First-principles data

According to TASK on r2SCAN geometries, GaAs (F-43m) with Si on 1.56% of the Ga sites (3.4×10²⁰ cm⁻³) (periodic array of neutral dopants, at the undoped r2SCAN lattice, no spin-orbit coupling) (remark: not checked against measurements) has a CBM-referenced L-valley energy of the dopant-free host of 0.338 eV and a doping-induced change in the conduction valley offset E_L − E_c of -0.003 eV. At the DFT (r2SCAN) level, GaAs (space group F-43m) doped with 3.4×10²⁰ cm⁻³ Mg occupying 1.56% of the Ga sublattice (non-SOC calculation, ordered array of neutral impurities, host at its undoped r2SCAN lattice constants) (remark: not checked against measurements) shows a CBM-referenced L-valley energy of the dopant-free host of 0.410 eV and a doping-induced change in the conduction valley offset E_L − E_c of -0.006 eV. At the DFT (r2SCAN) level, SiGe (F-43m) with In on 1.56% of the Si sites (3.7×10²⁰ cm⁻³) (ordered alloy, periodic array of neutral dopants, at the undoped r2SCAN lattice, no spin-orbit coupling) (remark: not checked against measurements) shows a CBM-referenced L-valley energy of the dopant-free host of 0.421 eV and a doping-induced change in the conduction valley offset E_L − E_c of -0.003 eV. At the TASK on r2SCAN geometries level, SiGe (space group F-43m) doped with 8.7×10²⁰ cm⁻³ Sb occupying 3.7% of the Ge sublattice (atomically ordered alloy, neutral dopants on a regular lattice, r2SCAN cell of the dopant-free crystal, SOC off) (remark: not checked against measurements) shows a CBM-referenced L-valley energy of the dopant-free host of 0.541 eV and a doping-induced change in the conduction valley offset E_L − E_c of 0.026 eV. At the DFT (r2SCAN) level, GaAs (F-43m) with Se on 1.56% of the As sites (3.4×10²⁰ cm⁻³) (periodic array of neutral dopants, at the undoped r2SCAN lattice, no spin-orbit coupling) (remark: not checked against measurements) shows a CBM-referenced L-valley energy of the dopant-free host of 0.410 eV and a doping-induced change in the conduction valley offset E_L − E_c of 0.021 eV. According to TASK on r2SCAN geometries, SiGe (space group F-43m) doped with 2.2×10²⁰ cm⁻³ C occupying 0.926% of the Ge sublattice (atomically ordered alloy, neutral dopants on a regular lattice, r2SCAN cell of the dopant-free crystal, SOC off) (remark: not checked against measurements) has a CBM-referenced L-valley energy of the dopant-free host of 0.541 eV. According to HSE06 on r2SCAN geometries, bulk GaAs (F-43m) in which Te substitutes for 6.25% of the As (N_Te = 1.4×10²¹ cm⁻³) (non-SOC calculation, ordered array of neutral impurities, host at its undoped r2SCAN lattice constants) (remark: not checked against measurements) has a CBM-referenced L-valley energy of the dopant-free host of 0.414 eV and a doping-induced change in the conduction valley offset E_L − E_c of -0.030 eV. At the TASK on r2SCAN geometries level, SiGe (space group F-43m) doped with 3.7×10²⁰ cm⁻³ P occupying 1.56% of the Si sublattice (atomically ordered alloy, neutral dopants on a regular lattice, r2SCAN cell of the dopant-free crystal, SOC off) (remark: not checked against measurements) shows a CBM-referenced L-valley energy of the dopant-free host of 0.541 eV and a doping-induced change in the conduction valley offset E_L − E_c of -0.021 eV. According to DFT (r2SCAN), SiGe (space group F-43m) doped with 8.7×10²⁰ cm⁻³ B occupying 3.7% of the Si sublattice (atomically ordered alloy, neutral dopants on a regular lattice, r2SCAN cell of the dopant-free crystal, SOC off) (remark: not checked against measurements) has a CBM-referenced L-valley energy of the dopant-free host of 0.421 eV and a doping-induced change in the conduction valley offset E_L − E_c of -0.034 eV. According to TASK on r2SCAN geometries, bulk GaAs (F-43m) in which Bi substitutes for 6.25% of the As (N_Bi = 1.4×10²¹ cm⁻³) (non-SOC calculation, ordered array of neutral impurities, host at its undoped r2SCAN lattice constants) (remark: not checked against measurements) has a CBM-referenced L-valley energy of the dopant-free host of 0.340 eV and a doping-induced change in the conduction valley offset E_L − E_c of -0.015 eV. According to LAK on r2SCAN geometries, SiGe (space group F-43m) doped with 7.3×10²⁰ cm⁻³ Bi occupying 3.12% of the Si sublattice (atomically ordered alloy, neutral dopants on a regular lattice, r2SCAN cell of the dopant-free crystal, SOC off) (remark: not checked against measurements) has a CBM-referenced L-valley energy of the dopant-free host of 0.451 eV and a doping-induced change in the conduction valley offset E_L − E_c of 0.007 eV. According to HSE06 on r2SCAN geometries, GaAs (F-43m) with O on 3.7% of the As sites (8.1×10²⁰ cm⁻³) (periodic array of neutral dopants, at the undoped r2SCAN lattice, no spin-orbit coupling) (remark: not checked against measurements; its carriers are neither clearly free nor bound) has a CBM-referenced L-valley energy of the dopant-free host of 0.405 eV. According to LAK on r2SCAN geometries, SiGe (F-43m) with Tl on 3.12% of the Ge sites (7.3×10²⁰ cm⁻³) (ordered alloy, periodic array of neutral dopants, at the undoped r2SCAN lattice, no spin-orbit coupling) (remark: not checked against measurements) has a CBM-referenced L-valley energy of the dopant-free host of 0.451 eV and a doping-induced change in the conduction valley offset E_L − E_c of 0.008 eV. According to LAK on r2SCAN geometries, SiGe (space group F-43m) doped with 7.3×10²⁰ cm⁻³ P occupying 3.12% of the Si sublattice (atomically ordered alloy, neutral dopants on a regular lattice, r2SCAN cell of the dopant-free crystal, SOC off) (remark: not checked against measurements) has a CBM-referenced L-valley energy of the dopant-free host of 0.451 eV and a doping-induced change in the conduction valley offset E_L − E_c of -0.025 eV. At the DFT (r2SCAN) level, SiGe (space group F-43m) doped with 2.2×10²⁰ cm⁻³ P occupying 0.926% of the Ge sublattice (atomically ordered alloy, neutral dopants on a regular lattice, r2SCAN cell of the dopant-free crystal, SOC off) (remark: not checked against measurements) shows a CBM-referenced L-valley energy of the dopant-free host of 0.421 eV and a doping-induced change in the conduction valley offset E_L − E_c of -0.062 eV.